Relaxed structures from a DFT study of Fe on Al's site at the 1/2⟨110⟩ 60° dislocation in Al (Fm-3m)

They can include metastable forms and reference structures, such as a clean host or a free molecule. Learned potentials proposed many of the starting structures, and made any amorphous part.

The defect in the dipole's cell (Al629Fe), relaxed in PBEsol with the first 423 atoms held:
630
Lattice="43.3893 0 -0.7098 1.2841 27.7781 0.7352 0 0 8.5178" pbc="T T T"
Al 25.912 0.876 -0.267
Al 20.826 1.059 -0.305
Al 42.283 10.453 -0.291
Al 39.009 12.646 -0.262
Al 30.989 0.85 -0.162
Al 27.617 3.15 -0.191
Al 22.583 3.271 -0.233
Al 24.313 5.518 -0.17
Al 40.767 8.048 -0.192
Al 37.442 10.248 -0.186
Al 36.067 0.99 -0.058
Al 32.639 3.179 -0.118
Al 37.671 3.33 -0.068
Al 29.294 5.449 -0.14
Al 34.268 5.519 -0.109
Al 39.254 5.678 -0.104
Al 35.867 7.873 -0.133
Al 41.154 1.187 -0.003
Al 42.734 3.523 -0.03
Al 2.209 8.272 0.344
Al 3.698 10.674 0.251
Al 0.896 5.864 0.652
Al 35.736 26.431 0.666
Al 2.873 1.386 0.794
Al 4.491 3.717 0.83
Al 39.265 24.295 0.781
Al 44.328 24.488 0.819
Al 40.845 26.63 0.753
Al 41.233 19.77 0.943
Al 42.745 22.14 0.854
Al 8.019 1.49 0.991
Al 42.991 15.171 1.014
Al 39.718 17.365 1.043
Al 23.372 0.953 1.127
Al 18.273 1.177 1.109
Al 13.153 1.408 1.09
Al 9.747 3.768 1.118
Al 6.125 5.994 1.135
Al 41.42 12.756 1.096
Al 28.449 0.841 1.194
Al 25.104 3.194 1.203
Al 20.053 3.373 1.179
Al 14.944 3.61 1.175
Al 21.814 5.596 1.242
Al 43.195 8.152 1.166
Al 39.868 10.345 1.187
Al 33.527 0.907 1.316
Al 30.129 3.143 1.265
Al 35.153 3.246 1.332
Al 26.805 5.466 1.262
Al 31.78 5.468 1.298
Al 36.758 5.592 1.316
Al 16.768 5.804 1.251
Al 41.759 5.77 1.322
Al 11.492 6.012 1.274
Al 18.676 8.045 1.302
Al 38.322 7.954 1.264
Al 13.914 8.303 1.338
Al 38.609 1.086 1.392
Al 40.196 3.424 1.367
Al 9.278 8.399 1.398
Al 15.6 10.571 1.396
Al 10.841 10.766 1.463
Al 12.485 13.056 1.479
Al 14.131 15.335 1.505
Al 9.285 15.421 1.545
Al 15.8 17.611 1.541
Al 2.543 26.828 1.519
Al 4.59 8.361 1.597
Al 6.091 10.733 1.584
Al 7.673 13.087 1.55
Al 4.438 15.35 1.617
Al 1.169 17.57 1.647
Al 6.042 17.709 1.586
Al 10.927 17.733 1.557
Al 2.744 19.945 1.594
Al 12.593 20.028 1.586
Al 7.667 20.05 1.58
Al 4.342 22.299 1.57
Al 14.298 22.302 1.631
Al 9.317 22.37 1.6
Al 5.97 24.639 1.578
Al 7.621 26.969 1.622
Al 2.851 12.971 1.67
Al 16.026 24.549 1.694
Al 10.992 24.67 1.651
Al 12.698 26.944 1.728
Al 1.298 10.569 1.763
Al 17.784 26.762 1.766
Al 1.9 3.621 2.147
Al 38.295 26.529 2.14
Al 0.314 1.288 2.159
Al 3.465 5.945 2.217
Al 36.709 24.197 2.152
Al 41.802 24.394 2.223
Al 43.389 26.731 2.198
Al 5.437 1.463 2.298
Al 43.678 19.864 2.326
Al 40.24 22.048 2.268
Al 7.12 3.751 2.441
Al 43.83 12.869 2.449
Al 42.132 17.473 2.403
Al 20.826 1.059 2.534
Al 15.714 1.298 2.523
Al 10.59 1.477 2.476
Al 42.283 10.453 2.548
Al 40.58 15.061 2.495
Al 25.912 0.876 2.572
Al 27.617 3.15 2.649
Al 22.583 3.271 2.606
Al 17.508 3.488 2.596
Al 12.357 3.721 2.583
Al 40.767 8.048 2.648
Al 39.009 12.646 2.577
Al 30.989 0.85 2.677
Al 32.639 3.179 2.722
Al 29.294 5.449 2.7
Al 24.312 5.518 2.669
Al 34.268 5.519 2.73
Al 19.304 5.694 2.663
Al 39.254 5.678 2.736
Al 14.176 5.92 2.684
Al 8.78 6.023 2.666
Al 35.867 7.873 2.706
Al 16.274 8.166 2.736
Al 37.442 10.248 2.653
Al 36.067 0.99 2.781
Al 41.154 1.187 2.837
Al 37.671 3.33 2.771
Al 42.734 3.523 2.809
Al 11.592 8.408 2.785
Al 17.988 10.436 2.791
Al 13.221 10.698 2.846
Al 6.946 8.365 2.88
Al 8.466 10.761 2.934
Al 14.886 12.964 2.875
Al 10.078 13.096 2.929
Al 16.541 15.235 2.907
Al 11.711 15.399 2.942
Al 5.264 13.044 3.023
Al 6.861 15.402 2.995
Al 3.602 17.651 3.031
Al 8.484 17.739 2.988
Al 13.367 17.689 2.969
Al 5.204 20.01 3.003
Al 15.051 19.967 3.008
Al 10.131 20.057 3.002
Al 1.852 22.226 2.984
Al 6.83 22.35 3.002
Al 11.806 22.353 3.037
Al 3.457 24.572 2.968
Al 8.481 24.676 3.034
Al 5.082 26.911 2.983
Al 3.698 10.674 3.091
Al 2.017 15.271 3.087
Al 16.796 22.224 3.058
Al 18.557 24.448 3.121
Al 13.506 24.626 3.097
Al 10.161 26.978 3.105
Al 2.209 8.272 3.184
Al 20.337 26.644 3.191
Al 15.237 26.868 3.173
Al 0.896 5.864 3.491
Al 35.736 26.431 3.505
Al 2.873 1.386 3.633
Al 39.265 24.295 3.62
Al 40.845 26.63 3.592
Al 4.491 3.717 3.669
Al 42.745 22.14 3.694
Al 44.328 24.488 3.658
Al 8.019 1.49 3.83
Al 41.233 19.77 3.782
Al 18.273 1.177 3.948
Al 13.153 1.408 3.929
Al 41.42 12.756 3.935
Al 42.991 15.171 3.853
Al 39.718 17.365 3.882
Al 28.449 0.841 4.033
Al 23.372 0.953 3.966
Al 25.104 3.194 4.042
Al 20.053 3.373 4.018
Al 14.944 3.61 4.014
Al 9.747 3.768 3.958
Al 6.125 5.994 3.974
Al 43.195 8.152 4.005
Al 39.868 10.345 4.027
Al 30.129 3.143 4.105
Al 26.805 5.466 4.102
Al 31.78 5.468 4.137
Al 21.814 5.596 4.082
Al 16.768 5.804 4.09
Al 11.492 6.012 4.114
Al 18.676 8.045 4.142
Al 38.322 7.954 4.104
Al 33.527 0.907 4.155
Al 38.609 1.086 4.231
Al 35.153 3.246 4.171
Al 40.196 3.424 4.206
Al 36.758 5.592 4.155
Al 41.759 5.77 4.161
Al 13.914 8.303 4.177
Al 9.278 8.399 4.238
Al 15.6 10.571 4.235
Al 10.841 10.766 4.302
Al 12.485 13.056 4.318
Al 14.131 15.335 4.344
Al 4.59 8.361 4.436
Al 6.091 10.733 4.423
Al 7.673 13.087 4.389
Al 9.285 15.421 4.384
Al 15.8 17.611 4.38
Al 6.042 17.709 4.425
Al 10.927 17.733 4.397
Al 2.744 19.945 4.433
Al 12.593 20.028 4.425
Al 7.667 20.05 4.419
Al 4.342 22.299 4.409
Al 9.317 22.37 4.44
Al 5.97 24.639 4.417
Al 2.543 26.828 4.358
Al 2.851 12.971 4.509
Al 4.438 15.35 4.456
Al 1.169 17.57 4.487
Al 14.298 22.302 4.47
Al 16.026 24.549 4.533
Al 10.992 24.67 4.49
Al 7.621 26.969 4.461
Al 1.298 10.569 4.602
Al 17.784 26.762 4.605
Al 12.698 26.944 4.567
Al 0.314 1.288 4.998
Al 1.9 3.621 4.986
Al 36.709 24.197 4.991
Al 38.295 26.529 4.98
Al 43.389 26.731 5.037
Al 5.437 1.463 5.137
Al 3.465 5.945 5.056
Al 40.24 22.048 5.107
Al 41.802 24.394 5.062
Al 42.132 17.473 5.243
Al 43.678 19.864 5.165
Al 10.59 1.477 5.316
Al 7.12 3.751 5.281
Al 43.83 12.869 5.289
Al 40.58 15.061 5.334
Al 25.912 0.876 5.411
Al 20.826 1.059 5.374
Al 15.714 1.298 5.362
Al 22.583 3.271 5.445
Al 17.508 3.488 5.436
Al 12.357 3.721 5.422
Al 42.283 10.453 5.387
Al 39.009 12.646 5.417
Al 30.989 0.85 5.516
Al 27.617 3.15 5.488
Al 29.294 5.449 5.539
Al 24.312 5.518 5.508
Al 19.304 5.694 5.502
Al 14.176 5.92 5.523
Al 8.78 6.023 5.506
Al 35.867 7.873 5.545
Al 40.767 8.048 5.487
Al 37.442 10.248 5.493
Al 36.067 0.99 5.62
Al 32.639 3.179 5.561
Al 37.671 3.33 5.61
Al 42.734 3.523 5.648
Al 34.268 5.519 5.57
Al 39.254 5.678 5.575
Al 16.274 8.166 5.576
Al 11.592 8.408 5.624
Al 17.988 10.436 5.63
Al 41.154 1.187 5.676
Al 6.946 8.365 5.72
Al 13.221 10.698 5.685
Al 14.886 12.964 5.714
Al 16.541 15.235 5.746
Al 8.466 10.761 5.773
Al 10.078 13.096 5.768
Al 6.861 15.402 5.835
Al 11.711 15.399 5.781
Al 8.484 17.739 5.827
Al 13.367 17.689 5.809
Al 5.204 20.01 5.842
Al 15.051 19.967 5.847
Al 10.131 20.057 5.841
Al 1.852 22.226 5.823
Al 6.83 22.35 5.841
Al 3.457 24.572 5.807
Al 5.082 26.911 5.823
Al 3.698 10.674 5.93
Al 5.264 13.044 5.863
Al 2.017 15.271 5.926
Al 3.602 17.651 5.871
Al 16.796 22.224 5.897
Al 11.806 22.353 5.877
Al 13.506 24.626 5.936
Al 8.481 24.676 5.873
Al 10.161 26.978 5.945
Al 2.209 8.272 6.023
Al 18.557 24.448 5.96
Al 20.337 26.644 6.031
Al 15.237 26.868 6.012
Al 0.896 5.864 6.33
Al 35.736 26.431 6.344
Al 40.845 26.63 6.432
Al 2.873 1.386 6.472
Al 4.491 3.717 6.508
Al 42.745 22.14 6.533
Al 39.265 24.295 6.459
Al 44.328 24.488 6.497
Al 41.233 19.77 6.622
Al 8.019 1.49 6.669
Al 42.991 15.171 6.692
Al 39.718 17.365 6.722
Al 23.372 0.953 6.806
Al 18.273 1.177 6.787
Al 13.153 1.408 6.769
Al 9.747 3.768 6.797
Al 6.125 5.994 6.814
Al 43.195 8.152 6.845
Al 41.42 12.756 6.775
Al 28.449 0.841 6.873
Al 30.129 3.143 6.944
Al 25.104 3.194 6.882
Al 20.053 3.373 6.858
Al 14.944 3.61 6.853
Al 26.805 5.466 6.941
Al 21.814 5.596 6.921
Al 16.768 5.804 6.929
Al 38.322 7.954 6.943
Al 39.868 10.345 6.866
Al 33.527 0.907 6.995
Al 35.153 3.246 7.01
Al 40.196 3.424 7.046
Al 31.78 5.468 6.976
Al 36.758 5.592 6.995
Al 41.759 5.77 7
Al 11.493 6.012 6.953
Al 18.676 8.045 6.981
Al 13.914 8.303 7.016
Al 38.609 1.086 7.071
Al 9.278 8.399 7.077
Al 15.6 10.571 7.074
Al 10.841 10.766 7.142
Al 7.673 13.087 7.228
Al 12.485 13.056 7.157
Al 14.131 15.335 7.183
Al 9.285 15.421 7.223
Al 15.8 17.611 7.219
Al 10.927 17.733 7.236
Al 4.342 22.299 7.248
Al 2.543 26.828 7.197
Al 4.59 8.361 7.275
Al 6.091 10.733 7.262
Al 2.851 12.971 7.348
Al 4.438 15.35 7.295
Al 1.169 17.57 7.326
Al 6.042 17.709 7.265
Al 2.744 19.945 7.273
Al 12.593 20.028 7.264
Al 7.667 20.05 7.258
Al 14.298 22.302 7.31
Al 9.317 22.37 7.279
Al 5.97 24.639 7.256
Al 10.992 24.67 7.33
Al 7.621 26.969 7.301
Al 1.298 10.569 7.442
Al 16.026 24.549 7.372
Al 17.784 26.762 7.445
Al 12.698 26.944 7.406
Al 0.314 1.288 7.838
Al 1.9 3.621 7.826
Al 36.709 24.197 7.831
Al 38.295 26.529 7.819
Al 3.465 5.945 7.895
Al 40.24 22.048 7.947
Al 41.802 24.394 7.901
Al 43.389 26.731 7.876
Al 5.437 1.463 7.977
Al 43.678 19.864 8.005
Al 7.12 3.751 8.12
Al 43.83 12.869 8.128
Al 42.132 17.473 8.082
Al 15.714 1.298 8.202
Al 10.59 1.477 8.155
Al 40.58 15.061 8.174
Al 17.508 3.488 8.275
Al 12.357 3.721 8.262
Al 19.304 5.694 8.341
Al 8.78 6.023 8.345
Al 14.176 5.92 8.362
Al 16.274 8.166 8.415
Al 11.592 8.408 8.464
Al 17.988 10.436 8.47
Al 13.221 10.698 8.524
Al 6.946 8.365 8.559
Al 8.466 10.761 8.613
Al 14.886 12.964 8.553
Al 10.078 13.096 8.607
Al 16.541 15.235 8.586
Al 11.711 15.399 8.621
Al 13.367 17.689 8.648
Al 3.457 24.572 8.647
Al 5.264 13.044 8.702
Al 6.861 15.402 8.674
Al 3.602 17.651 8.71
Al 8.484 17.739 8.667
Al 5.204 20.01 8.681
Al 15.051 19.967 8.687
Al 10.131 20.057 8.68
Al 1.852 22.226 8.663
Al 16.796 22.224 8.737
Al 6.83 22.35 8.681
Al 11.806 22.353 8.716
Al 8.481 24.676 8.713
Al 5.082 26.911 8.662
Al 2.017 15.271 8.766
Al 18.557 24.448 8.8
Al 13.506 24.626 8.776
Al 10.161 26.978 8.784
Al 20.337 26.644 8.87
Al 15.237 26.868 8.852
Al 34.18 12.464 -0.156
Al 26.022 7.795 -0.126
Al 30.943 7.769 -0.119
Al 21.112 7.945 -0.125
Al 27.687 10.111 -0.097
Al 32.566 10.112 -0.125
Al 22.821 10.225 -0.079
Al 29.325 12.435 -0.084
Al 30.973 14.701 -0.093
Al 24.497 12.509 -0.044
Al 26.189 14.855 -0.022
Al 29.308 19.307 0.053
Al 27.094 21.734 0.186
Al 32.46 21.809 0.345
Al 28.842 24.029 0.345
Al 23.667 24.214 0.284
Al 25.461 26.408 0.375
Al 30.581 26.32 0.476
Al 34.113 24.095 0.638
Al 37.712 21.954 0.81
Al 38.169 14.951 1.141
Al 36.389 19.549 1.111
Al 36.595 12.549 1.214
Al 34.895 17.147 1.21
Al 28.479 7.765 1.296
Al 33.406 7.809 1.298
Al 23.564 7.861 1.291
Al 25.255 10.143 1.329
Al 30.123 10.088 1.309
Al 35.007 10.167 1.269
Al 31.757 12.413 1.306
Al 28.518 14.806 1.317
Al 33.355 14.766 1.28
Al 30.065 17.035 1.31
Al 20.396 10.323 1.353
Al 26.911 12.468 1.351
Al 22.078 12.601 1.391
Al 17.281 12.84 1.433
Al 23.763 14.878 1.418
Al 25.484 17.116 1.375
Al 31.627 19.426 1.413
Al 18.946 15.115 1.466
Al 20.645 17.388 1.506
Al 27.051 19.306 1.453
Al 22.352 19.666 1.566
Al 17.507 19.879 1.587
Al 29.807 21.779 1.631
Al 24.411 21.91 1.625
Al 19.305 22.124 1.639
Al 26.259 24.082 1.718
Al 21.102 24.335 1.705
Al 28.019 26.341 1.825
Al 22.899 26.523 1.779
Al 31.476 24.056 1.872
Al 33.167 26.352 2.005
Al 35.14 21.87 2.091
Al 38.8 19.665 2.421
Al 37.305 17.25 2.537
Al 35.755 14.852 2.634
Al 26.019 7.795 2.715
Al 30.94 7.775 2.72
Al 21.111 7.943 2.713
Al 27.686 10.094 2.738
Al 32.564 10.112 2.717
Al 29.323 12.418 2.747
Al 34.173 12.468 2.683
Al 30.91 14.747 2.737
Al 27.781 17.034 2.734
Al 32.482 17.079 2.708
Al 34.002 19.451 2.695
Al 22.816 10.216 2.758
Al 24.484 12.487 2.792
Al 19.676 12.713 2.832
Al 26.126 14.753 2.829
Al 21.344 14.991 2.862
Al 23.051 17.261 2.892
Al 18.231 17.507 2.947
Al 29.327 19.43 2.907
Al 24.746 19.503 2.943
Al 19.949 19.774 3.001
Al 27.086 21.759 3.026
Al 21.839 22.018 3.049
Al 23.67 24.208 3.129
Al 32.485 21.822 3.184
Al 28.846 24.039 3.184
Al 25.463 26.404 3.214
Al 30.585 26.322 3.313
Al 34.117 24.1 3.476
Al 37.708 21.952 3.65
Al 38.169 14.951 3.981
Al 34.89 17.143 4.048
Al 36.389 19.546 3.952
Al 28.48 7.77 4.138
Al 33.406 7.81 4.137
Al 23.561 7.856 4.131
Al 30.122 10.096 4.15
Al 35.007 10.168 4.108
Al 31.746 12.43 4.144
Al 36.593 12.548 4.051
Al 33.33 14.775 4.116
Al 25.249 10.137 4.17
Al 20.394 10.318 4.193
Al 26.907 12.419 4.196
Al 22.075 12.594 4.233
Al 28.518 14.754 4.213
Al 30.092 17.072 4.214
Al 17.284 12.842 4.272
Al 23.728 14.86 4.261
Al 18.95 15.119 4.307
Al 25.438 17.104 4.278
Al 20.653 17.389 4.346
Al 27.042 19.342 4.346
Al 31.663 19.444 4.25
Al 22.373 19.662 4.405
Al 17.507 19.88 4.425
Al 29.822 21.798 4.476
Al 24.423 21.884 4.46
Al 19.305 22.125 4.479
Al 21.103 24.334 4.544
Al 26.259 24.07 4.563
Al 22.897 26.524 4.617
Al 31.489 24.061 4.713
Al 28.018 26.332 4.665
Al 33.17 26.355 4.845
Al 35.14 21.873 4.931
Al 38.799 19.664 5.262
Al 37.304 17.25 5.375
Al 34.171 12.47 5.522
Al 35.754 14.851 5.467
Al 34.011 19.454 5.54
Al 26.019 7.793 5.553
Al 30.94 7.774 5.559
Al 21.111 7.943 5.553
Al 27.686 10.091 5.585
Al 32.565 10.112 5.551
Al 22.816 10.216 5.601
Al 29.325 12.414 5.599
Al 24.483 12.486 5.635
Al 26.125 14.749 5.642
Al 30.908 14.754 5.607
Al 32.489 17.079 5.56
Al 19.676 12.714 5.672
Al 21.346 14.992 5.71
Al 23.051 17.261 5.747
Al 29.332 19.43 5.715
Al 27.763 17.042 5.764
Al 18.231 17.507 5.785
Al 24.745 19.509 5.826
Al 19.95 19.772 5.834
Al 27.09 21.743 5.886
Al 21.836 22.021 5.889
Al 32.474 21.809 6.028
Al 28.853 24.03 6.028
Al 23.67 24.212 5.96
Al 25.463 26.404 6.054
Al 30.585 26.32 6.154
Al 34.112 24.097 6.317
Al 37.711 21.955 6.491
Al 38.169 14.952 6.819
Al 36.395 19.548 6.795
Al 35.007 10.167 6.947
Al 36.594 12.55 6.891
Al 34.899 17.146 6.889
Al 28.478 7.764 6.978
Al 33.406 7.809 6.975
Al 23.565 7.86 6.971
Al 25.256 10.141 7.011
Al 30.122 10.085 6.992
Al 20.397 10.323 7.033
Al 31.756 12.413 6.981
Al 26.912 12.463 7.042
Al 33.352 14.768 6.952
Al 22.079 12.601 7.075
Al 17.281 12.839 7.111
Al 28.518 14.803 7.105
Al 23.764 14.876 7.106
Al 18.947 15.115 7.148
Al 30.061 17.051 7.11
Al 31.637 19.423 7.092
Al 25.473 17.114 7.178
Al 20.646 17.387 7.187
Al 27.05 19.28 7.241
Al 22.35 19.668 7.241
Al 17.506 19.88 7.264
Al 29.791 21.754 7.334
Al 24.406 21.917 7.295
Al 19.304 22.125 7.317
Al 26.265 24.076 7.402
Al 21.101 24.337 7.383
Al 31.469 24.05 7.547
Al 28.02 26.339 7.506
Al 22.898 26.524 7.457
Al 33.163 26.348 7.685
Al 35.129 21.866 7.771
Al 38.803 19.666 8.102
Al 37.308 17.251 8.215
Al 35.757 14.851 8.309
Al 32.487 17.065 8.393
Al 33.991 19.446 8.377
Al 19.676 12.717 8.51
Al 21.359 14.996 8.546
Fe 27.788 17.009 8.489
Al 23.057 17.273 8.58
Al 18.226 17.508 8.626
Al 24.701 19.565 8.644
Al 19.946 19.774 8.677
Al 21.83 22.024 8.728
